Calculated properties

[DFT-r2SCAN] Sc7Sb2Te2 (No. 44), 121Sb Mössbauer spectrum: isomer shift against InSb (Sb) = 1.91 mm/s, quadrupole coupling (Sb) = 4.22 mm/s, field gradient Vzz (Sb) = -9.62 ×10²¹ V/m², field gradient's asymmetry (Sb) = 0.86
[DFT-r2SCAN] Bi3SbO7 (No. 20), 121Sb Mössbauer spectrum: isomer shift against InSb (Sb) = 8.02 mm/s, quadrupole coupling (Sb) = -2.79 mm/s, field gradient Vzz (Sb) = 6.36 ×10²¹ V/m², field gradient's asymmetry (Sb) = 0.02
[DFT-r2SCAN] Ca4Mn3SbO12 (P-1), 121Sb Mössbauer spectrum: isomer shift against InSb (Sb) = 8.16 mm/s, quadrupole coupling (Sb) = 0.42 mm/s, field gradient Vzz (Sb) = -0.97 ×10²¹ V/m², field gradient's asymmetry (Sb) = 0.83
[r2SCAN+rVV10] Tl2AgSbBr6 (No. 14), 121Sb Mössbauer spectrum: isomer shift against InSb (Sb) = -9.44 mm/s, quadrupole coupling (Sb) = -0.39 mm/s, field gradient Vzz (Sb) = 0.88 ×10²¹ V/m², field gradient's asymmetry (Sb) = 0.28
[DFT-r2SCAN] Zr5SbP2 (No. 140), 121Sb Mössbauer spectrum: isomer shift against InSb (Sb) = 2.48 mm/s, quadrupole coupling (Sb) = -2.77 mm/s, field gradient Vzz (Sb) = 6.31 ×10²¹ V/m², field gradient's asymmetry (Sb) = 0.00
[DFT-r2SCAN] SrPt2SnSb (No. 129), 121Sb Mössbauer spectrum: isomer shift against InSb (Sb) = 1.51 mm/s, quadrupole coupling (Sb) = -0.70 mm/s, field gradient Vzz (Sb) = 1.59 ×10²¹ V/m², field gradient's asymmetry (Sb) = 0.00
[DFT-r2SCAN] RhPt7Bi2Sb2 (I4/mmm), 121Sb Mössbauer spectrum: isomer shift against InSb (Sb) = 0.32 mm/s, quadrupole coupling (Sb) = 8.07 mm/s, field gradient Vzz (Sb) = -18.4 ×10²¹ V/m², field gradient's asymmetry (Sb) = 0.00
[DFT-r2SCAN] Ho3SbO3 (No. 12), 121Sb Mössbauer spectrum: isomer shift against InSb (Sb) = 1.47 mm/s, quadrupole coupling (Sb) = -1.68 mm/s, field gradient Vzz (Sb) = 3.83 ×10²¹ V/m², field gradient's asymmetry (Sb) = 0.27